NbTaScYO8 (P2) by LDA (remark: doubtful: it includes the strain energy of another functional's geometry) → formation energy per atom -3.5 eV per atom
Hg3MgSeTe3 (R3m) by MS-PBEl (remark: doubtful: it includes the strain energy of another functional's geometry) → formation energy per atom -0.4 eV per atom